NpFe2Si2 [I4/mmm], (100) surface, 3.9 Å film by LDA -> net spin moment 0.16 μB/atom
BaGa<sub>2</sub>O<sub>4</sub> [Fd-3m, no. 227] by LDA (remark: doubtful: it includes the strain energy of another functional's geometry) -> ΔE<sub>f</sub> -2.20 eV/atom
CaY2AlO [P4/mmm] by HSE06 -> DOS within ~0.4 eV of E<sub>F</sub> 0.362 states/eV per atom
YScCu [I4mm, no. 107], (110) face, 14.1 Å slab by BLYP -> electron work function 2.75 eV
Fe5PtPdNi3 [Amm2], (010) surface, 3.6 Å film by PBEsol -> electron work function 4.77 eV
Cd<sub>2</sub>ZnSeTe<sub>2</sub> [I-4m2, no. 119] by PET-MAD-S 1.6 (machine-learned potential) -> ΔE<sub>f</sub> -0.64 eV/atom
Hf<sub>4</sub>ZrCN<sub>4</sub> [I4mm, no. 107], oxygen substitutional on nitrogen (O<sub>N</sub>) (site 1 of 4), 1 out of 20 by PBEsol -> substitutional energy -1.26 eV
HfSn<sub>3</sub>S<sub>6</sub>Se<sub>2</sub> [P3m1, no. 156], neutral antisite selenium on the sulfur sublattice (Se<sub>S</sub>) (site 5 of 6), 36-atom supercell, elemental reference states by SCAN+rVV10 (remark: doubtful: it includes the strain energy of another functional's geometry) -> ΔE<sub>f</sub> 0.51 eV
SrCa<sub>2</sub>Pt [Pnma, no. 62], neutral calcium self-interstitial (Ca<sub>i</sub>), 32 atoms per supercell by BLYP (remark: doubtful: a missing or small moment may come from starting with too little spin, or none) -> net spin magnetisation per cell 0.000 Bohr magnetons, maximum site-projected spin moment 0.000 Bohr magnetons
CsKHf<sub>2</sub>Te<sub>4</sub> [Pm, no. 6] by HSE06 -> theoretical E<sub>g</sub> 0.00 eV
HfCoGe<sub>2</sub> [P4/nmm, no. 129], (100) face, 11.3 Å slab by HSE06 -> theoretical E<sub>g</sub> 0.00 eV
SnSiO<sub>4</sub> [F-43m, no. 216] by RPA@r²SCAN -> SiO<sub>2</sub>–SnO<sub>2</sub> mixing energy (Fd-3m endmembers as reference) 13.12 meV atom⁻¹